When MnFeSiO4 (space group Pnma) is calculated with r2SCAN+U shifted to the HSE06 gap, the n∞ is 1.82, the high-frequency dielectric constant is 3.31, the n at 589 nm is 1.85, the birefringence in the long-wavelength limit is 0.032, the birefringence (λ = 589 nm) is 0.033 and the Abbe number Vd is 38. Experimentally, MnFeSiO4 (Pnma) has a refractive index of 1.85 (olivine, at 589 nm, greatest principal value).
We ran r2SCAN shifted to the HSE06 gap on K3Dy2TmO6 (space group C2/m) and found that its n∞ is 1.80, its high-frequency dielectric constant is 3.25, its n at 589 nm is 1.83, its birefringence in the long-wavelength limit is 0.070, its birefringence (λ = 589 nm) is 0.075 and its Abbe number Vd is 43.
When triclinic Cl₅OsTl (space group P1̄, #2) is calculated with r2SCAN+rVV10 shifted to the HSE06 gap, the n∞ is 2.36, the high-frequency dielectric constant is 5.55, the n at 589 nm is 2.70, the birefringence in the long-wavelength limit is 0.185, the birefringence (λ = 589 nm) is 0.426 and the direct absorption onset at α = 1 μm⁻¹ is 1.65 eV.
When orthorhombic Br₂Cs₂F₄Ru (space group Fmmm, #69) is calculated with r2SCAN+rVV10 shifted to the HSE06 gap, the n∞ is 1.81, the high-frequency dielectric constant is 3.26, the n at 589 nm is 1.86, the birefringence in the long-wavelength limit is 0.341, the birefringence (λ = 589 nm) is 0.424 and the direct absorption onset at α = 1 μm⁻¹ is 3.34 eV.
When orthorhombic Bi₂S₄Sr (space group Cmcm, #63) is calculated with r2SCAN+rVV10 shifted to the HSE06 gap, the n∞ is 3.18, the high-frequency dielectric constant is 10.1, the n at 589 nm is 3.80, the birefringence in the long-wavelength limit is 0.238, the birefringence (λ = 589 nm) is 0.628 and the direct absorption onset at α = 1 μm⁻¹ is 1.80 eV.
We ran r2SCAN shifted to the HSE06 gap on rhombohedral AuH₂Na (space group R3̄m, #166) and found that its n∞ is 2.31, its high-frequency dielectric constant is 5.32, its n at 589 nm is 2.61, its birefringence in the long-wavelength limit is 0.373, its birefringence (λ = 589 nm) is 0.702 and its direct absorption onset at α = 1 μm⁻¹ is 2.75 eV.
When orthorhombic CClNPbS (space group Pnma, #62) is calculated with r2SCAN shifted to the HSE06 gap, the n∞ is 2.23, the high-frequency dielectric constant is 4.99, the n at 589 nm is 2.34, the birefringence in the long-wavelength limit is 0.420, the birefringence (λ = 589 nm) is 0.491 and the Abbe number Vd is 15.
We ran r2SCAN+rVV10 shifted to the HSE06 gap on trigonal CsH₃Rb₂ (space group P3̄m1, #164) and found that its n∞ is 1.65, its high-frequency dielectric constant is 2.72, its n at 589 nm is 1.70, its birefringence in the long-wavelength limit is 0.002, its birefringence (λ = 589 nm) is 0.002 and its Abbe number Vd is 16.
When Fe10O11 (space group P-1) is calculated with r2SCAN+U shifted to the HSE06 gap, the n∞ is 2.36, the high-frequency dielectric constant is 5.58, the n at 589 nm is 2.35, the birefringence in the long-wavelength limit is 0.198, the birefringence (λ = 589 nm) is 0.274 and the direct absorption onset at α = 1 μm⁻¹ is 1.42 eV.
We ran r2SCAN+U shifted to the HSE06 gap on rhombohedral Mn₂O₂₄P₆Ti₃W (space group R3, #146) and found that its n∞ is 1.92, its high-frequency dielectric constant is 3.69, its n at 589 nm is 1.77, its birefringence in the long-wavelength limit is 0.192, its birefringence (λ = 589 nm) is 0.246 and its direct absorption onset at α = 1 μm⁻¹ is 1.11 eV.
We ran r2SCAN shifted to the HSE06 gap+SOC on Ba4PbCl10 (space group R-3m) and found that its n∞ is 1.80, its high-frequency dielectric constant is 3.22, its n at 589 nm is 1.83, its birefringence in the long-wavelength limit is 0.001, its birefringence (λ = 589 nm) is 0.003 and its Abbe number Vd is 29.
When triclinic F₈Na₂PdSn (space group P1̄, #2) is calculated with r2SCAN shifted to the HSE06 gap, the n∞ is 1.47, the high-frequency dielectric constant is 2.18, the n at 589 nm is 1.49, the birefringence in the long-wavelength limit is 0.099, the birefringence (λ = 589 nm) is 0.108 and the Abbe number Vd is 49.
When orthorhombic AgF₄Y (space group Pnma, #62) is calculated with r2SCAN shifted to the HSE06 gap, the n∞ is 1.63, the high-frequency dielectric constant is 2.66, the n at 589 nm is 1.65, the birefringence in the long-wavelength limit is 0.014, the birefringence (λ = 589 nm) is 0.016 and the Abbe number Vd is 67.
We ran r2SCAN shifted to the HSE06 gap on trigonal Cs₂F₆Np (space group P3̄m1, #164) and found that its n∞ is 1.52, its high-frequency dielectric constant is 2.30, its n at 589 nm is 1.53, its birefringence in the long-wavelength limit is 0.021, its birefringence (λ = 589 nm) is 0.022 and its Abbe number Vd is 82.
When rhombohedral FeNbNi₂O₆ (space group R3, #146) is calculated with r2SCAN+U shifted to the HSE06 gap, the n∞ is 2.27, the high-frequency dielectric constant is 5.14, the n at 589 nm is 2.36, the birefringence in the long-wavelength limit is 0.074, the birefringence (λ = 589 nm) is 0.082 and the Abbe number Vd is 17.
We ran r2SCAN+rVV10 shifted to the HSE06 gap on orthorhombic Rb₂Se₃Zr (space group Cmcm, #63) and found that its n∞ is 2.23, its high-frequency dielectric constant is 4.96, its n at 589 nm is 2.66, its birefringence in the long-wavelength limit is 0.220, its birefringence (λ = 589 nm) is 0.991 and its direct absorption onset at α = 1 μm⁻¹ is 2.08 eV.
We ran r2SCAN shifted to the HSE06 gap on monoclinic Cd₂F₆Pb (space group C2/m, #12) and found that its n∞ is 1.59, its high-frequency dielectric constant is 2.53, its n at 589 nm is 1.61, its birefringence in the long-wavelength limit is 0.015, its birefringence (λ = 589 nm) is 0.017 and its Abbe number Vd is 41.
When ZrF4·3H2O (space group P-1) is calculated with r2SCAN+rVV10 shifted to the HSE06 gap, the n∞ is 1.52, the high-frequency dielectric constant is 2.31, the n at 589 nm is 1.53, the birefringence in the long-wavelength limit is 0.085, the birefringence (λ = 589 nm) is 0.087 and the Abbe number Vd is 80.
We ran r2SCAN+rVV10 shifted to the HSE06 gap on orthorhombic C₇H₁₄Br₂O₃ (space group Pmn2₁, #31) and found that its n∞ is 1.61, its high-frequency dielectric constant is 2.59, its n at 589 nm is 1.63, its birefringence in the long-wavelength limit is 0.120, its birefringence (λ = 589 nm) is 0.131 and its Abbe number Vd is 52.
We ran r2SCAN shifted to the HSE06 gap on monoclinic HfLi₂S₃ (space group C2/m, #12) and found that its n∞ is 2.50, its high-frequency dielectric constant is 6.24, its n at 589 nm is 2.67, its birefringence in the long-wavelength limit is 0.123, its birefringence (λ = 589 nm) is 0.174 and its direct absorption onset at α = 1 μm⁻¹ is 3.31 eV.
When monoclinic C₁₅H₁₁NO₂ (space group P2₁, #4) is calculated with r2SCAN+rVV10 shifted to the HSE06 gap, the n∞ is 1.83, the high-frequency dielectric constant is 3.35, the n at 589 nm is 1.91, the birefringence in the long-wavelength limit is 0.132, the birefringence (λ = 589 nm) is 0.156 and the Abbe number Vd is 11.
When hexagonal LiRaSb (space group P6₃/mmc, #194) is calculated with r2SCAN+rVV10 shifted to the HSE06 gap, the n∞ is 2.91, the high-frequency dielectric constant is 8.49, the n at 589 nm is 3.89, the birefringence in the long-wavelength limit is 0.172, the birefringence (λ = 589 nm) is 0.246 and the direct absorption onset at α = 1 μm⁻¹ is 1.43 eV.
We ran r2SCAN shifted to the HSE06 gap on AlCr3VS8 (space group R3m) and found that its n∞ is 2.92, its high-frequency dielectric constant is 8.55, its n at 589 nm is 3.22, its birefringence in the long-wavelength limit is 0.097, its birefringence (λ = 589 nm) is 0.223 and its direct absorption onset at α = 1 μm⁻¹ is 1.47 eV.
When monoclinic AlAsO₄ (space group P2₁, #4) is calculated with r2SCAN shifted to the HSE06 gap, the n∞ is 1.51, the high-frequency dielectric constant is 2.27, the n at 589 nm is 1.52, the birefringence in the long-wavelength limit is 0.003, the birefringence (λ = 589 nm) is 0.003 and the Abbe number Vd is 64. In the lab, AlAsO4 (trigonal, P3121) shows a refractive index of 1.596 (at 589.6 nm).
We ran r2SCAN shifted to the HSE06 gap on orthorhombic Ag₂RaS₄Si (space group I222, #23) and found that its n∞ is 2.32, its high-frequency dielectric constant is 5.38, its n at 589 nm is 2.43, its birefringence in the long-wavelength limit is 0.101, its birefringence (λ = 589 nm) is 0.111 and its direct absorption onset at α = 1 μm⁻¹ is 3.39 eV.
We ran r2SCAN shifted to the HSE06 gap on Rb2Pu(PO4)2 (space group P-3) and found that its n∞ is 1.62, its high-frequency dielectric constant is 2.62, its n at 589 nm is 1.64, its birefringence in the long-wavelength limit is 0.012, its birefringence (λ = 589 nm) is 0.012 and its Abbe number Vd is 33.
When triclinic C₈H₆ClNO₄ (space group P1̄, #2) is calculated with r2SCAN+rVV10 shifted to the HSE06 gap, the n∞ is 1.79, the high-frequency dielectric constant is 3.22, the n at 589 nm is 1.85, the birefringence in the long-wavelength limit is 0.414, the birefringence (λ = 589 nm) is 0.473 and the Abbe number Vd is 19.
We ran r2SCAN+rVV10 shifted to the HSE06 gap on monoclinic GeHoRbS₃ (space group P2₁/m, #11) and found that its n∞ is 2.44, its high-frequency dielectric constant is 5.98, its n at 589 nm is 2.72, its birefringence in the long-wavelength limit is 0.435, its birefringence (λ = 589 nm) is 0.851 and its direct absorption onset at α = 1 μm⁻¹ is 1.87 eV.
We ran r2SCAN+rVV10 shifted to the HSE06 gap on trigonal Gd₂I₂Si (space group P3̄m1, #164) and found that its n∞ is 3.63, its high-frequency dielectric constant is 13.2, its n at 589 nm is 2.38, its birefringence in the long-wavelength limit is 1.130, its birefringence (λ = 589 nm) is 1.619 and its direct absorption onset at α = 1 μm⁻¹ is 0.68 eV.
We ran r2SCAN+rVV10 shifted to the HSE06 gap on trigonal As₂Sr₃ (space group P3̄m1, #164) and found that its n∞ is 2.76, its high-frequency dielectric constant is 7.60, its n at 589 nm is 3.69, its birefringence in the long-wavelength limit is 0.031, its birefringence (λ = 589 nm) is 0.618 and its direct absorption onset at α = 1 μm⁻¹ is 1.78 eV.
We ran r2SCAN+U shifted to the HSE06 gap on triclinic FeO₄V (space group P1̄, #2) and found that its n∞ is 2.16, its high-frequency dielectric constant is 4.66, its n at 589 nm is 2.26, its birefringence in the long-wavelength limit is 0.082, its birefringence (λ = 589 nm) is 0.090 and its Abbe number Vd is 15.
When orthorhombic BaCaHgSb₂ (space group Cmc2₁, #36) is calculated with r2SCAN shifted to the HSE06 gap+SOC, the n∞ is 3.58, the high-frequency dielectric constant is 12.8, the n at 589 nm is 4.65, the birefringence in the long-wavelength limit is 0.090, the birefringence (λ = 589 nm) is 0.318 and the direct absorption onset at α = 1 μm⁻¹ is 0.70 eV.